DFT results

compound & space group & system & method & remark & result \\
\hline
LaOs₄Sb₁₂ & Im3̄, No. 204 & r2SCAN-relaxed structure & HSE06 + Boltzmann transport with a constant mean free path & the same calculation in r2SCAN missed its lab check & effective carrier density derived from the magnitude of the averaged Hall coefficient at 295 K 0.292 ×10²² cm⁻³; carrier Hall mobility normalised to a mean free path of 1 nm at 295 K 5.78 cm² V⁻¹ s⁻¹ \\
clean Si(100)-p(2×2) surface with asymmetric dimers & - & F atom (bonded to Ta; F-Ta 1.83 Å) of intact adsorbed TaF5, adsorption density 0.85 nm⁻² & r2SCAN ΔSCF on r2SCAN+rVV10 geometries & its lab check passed, but had no case like this; partly dissociated, with a bond stretched by over 18%; less sure, as electrons probably drifted into a level that the hole pulls down & E_B(F 1s) (adsorbate-free surface E_vac = 0, calibrated to one experimental line) 691.50 eV \\
fragmentation of the adsorbed Ru(TMM)(CO)₃ complex into surface-bound Ru(CO)₃ and TMM species on the ruthenium (101̄5) surface & - & tmm: trimethylenemethane & optB88-vdW//rev-vdW-DF2 & the same calculation in rev-vdW-DF2 missed its lab check; an earlier saddle may be higher; it probably has a faster way to split; no saddle was found on the path & barrier along the proposed path, relative to the adsorbed reactant 0.34 eV; E_a,app along the proposed path (gas-phase reactant as reference) -4.24 eV \\
amorphous HfO2 with 6.7 OH per nm² & - & reaction O-H* + MoO2Cl2 → O-MoO2Cl* + HCl at a full inhibitor layer of acetylacetone (enol) (bound by Hacac + OH* → C5H7O2* + H2O; 3.3 per nm²), 1.19 nm² cell & HSE06-D3(BJ)//r2SCAN+rVV10 & not checked against measurements; from a constrained structure, not a true saddle; one patch of a glass that a learned potential made & energy of the transition state with respect to the separated reactants 0.15 eV; surface reaction barrier starting from the adsorbed state 0.94 eV; shift of the transition-state energy by the inhibitor, inhibited less uninhibited surface, each at its best site 1.31 eV \\
crystalline Si₃Ge (P-4m2) with 2.5×10²⁰ cm⁻³ of B impurities at 2.08% Ge-site occupancy & - & ordered alloy phase, periodic dopants in the neutral charge state, undoped r2SCAN lattice vectors, spin-orbit effects omitted & r²SCAN & not checked against measurements & cell volume times rms matrix element of the dopant potential between valence states separated by 0.40 Å⁻¹ and lying 0.08 eV from the band edge 53 eV Å³ \\
Al2Ca & Fd-3m & - & PBEsol + defect scattering theory & not checked against measurements & ρ_0 per at.% excess Al (dilute limit, Al_Ca antisites) 6.06 micro-ohm cm \\
Co(CH₂CHCH₂)(a) → Co(a) + CH₂CHCH₂(a) on the (100) face of CoSi exposing both Co and Si & - & - & rev-vdW-DF2 & this method puts whole depositions too far uphill & reaction energy relative to isolated adsorbed species, without coadsorbate interactions 0.59 eV \\
Ir & Fm3̄m, No. 225 & Ti_Ir + N_i defect complex, 108-site supercell, pair separation 3.22 Å, 2 common host neighbors, N coordinated by 4 Ir & PBEsol on rescaled r2SCAN geometries & not checked against measurements & binding energy E_b (positive values indicate an attractive interaction) -0.004 eV \\
initially bare wurtzite ZnO(10-10), after adsorbing 1.5 HBr per nm² & - & reaction HBr(g) → HBr(surface, split or whole), 1.34 nm² cell & RPBE//r2SCAN+rVV10 & not checked against measurements & average reaction energy from zero to this coverage -1.93 eV; average reaction energy from 0.7 per nm² to this coverage -2.05 eV \\
O vacancy with added F near the interface of Al2O3 on GaN(0001) & - & 0.8 Å from the Ga-face GaN (0001) interface (interface 1) into the amorphous Al₂O₃ & HSE06 & one site in one model; shallow levels aren't counted & stable charge from the valence band maximum to the conduction band minimum of GaN 1 e \\
a-InGaZnO (In:Ga:Zn = 2:1:1) & - & Ga atom (bonded to 4 O at 1.83 to 1.90 Å) (the lower in coupling of 2 such), pristine, quenched model 7 & r2SCAN with semicore states & such values missed their lab check; a learned potential made the glass & nuclear quadrupole coupling constant C_Q of ⁷¹Ga 20.2 MHz \\
aqueous conversion of [Ru(C4H4O6)(H2O)3] (octahedral, singlet, ligand bound by 1 alcohol OH and 2 carboxyl O, protonated at alcohol O and coordinated alcohol O) to [Ru(C4H4O6)(H2O)5] (octahedral, singlet, ligand bound by 1 carboxyl O, protonated at alcohol O ×2) & - & balanced by liquid water; ligand, in any protonation state: L-tartrate & r2SCAN-D4/SMD//B3LYP-D4 with no outer waters & not checked against measurements & standard Gibbs energy change at 25 °C 5.4 kJ/mol \\
O-site N dopant in amorphous InGaZnO (In/Ga/Zn = 1/4/1) & - & E_F = E_C, with ½N₂ and ½O₂ as reference states & DD-PBE0 & a learned potential made the glass; not checked against measurements, and a related check on crystals missed & standard deviation of the formation energy over sites, charge state +1 0.44 eV; standard deviation of the formation energy over sites, charge state -1 0.31 eV \\
Hf₂Ni₃Si₄ & Cmce, No. 64 & r²SCAN meta-GGA geometry, axes labelled b, c, a from longest to shortest & r2SCAN+SOC & - & resistivity–mean free path product for transport along a, constant-λ approximation 14.4 ×10⁻¹⁶ Ω m²; ρλ along the b axis at constant λ 38.1 ×10⁻¹⁶ Ω m²; ρλ along the c axis at constant λ 19.5 ×10⁻¹⁶ Ω m²; resistivity-mean free path product ρλ in the constant-λ approximation (from the orientationally averaged conductivity) 20.4 ×10⁻¹⁶ Ω m² \\
polar orthorhombic (Pca21) HfO₂ with Sc on 12.5% of the cation sites and compensating vacancies on 3.12% of the O sites & - & σ = 0, Hf₂₈Sc₄O₆₂ SQS (one configuration), homogeneous P reversal through P4_2/nmc & LDA & the same calculation in r2SCAN+rVV10 missed its lab check; real films switch at far lower fields & theoretical intrinsic coercivity from the steepest slope of the polarization-reversal path, forward 12.5 MV/cm; E_c (intrinsic, max. path slope, backward) 7.9 MV/cm \\
a shorted capacitor of wurtzite AlN (0001) between Ti-ended TiN(111) electrodes & - & 16 cation planes thick, rock-salt TiN strained to fit the film, abrupt single-domain model & spin-polarized r2SCAN+rVV10 on geometries relaxed without spin & the same calculation in HSE06 missed its lab check; sensitive to spin & conduction-band offset from the electrode Fermi level (P away from the interface) 2.32 eV; Φ_n (P pointing toward the interface) 2.52 eV; Φ_p (P pointing away from the interface) 2.61 eV; p-type Schottky barrier with polarisation pointing towards the interface 2.41 eV \\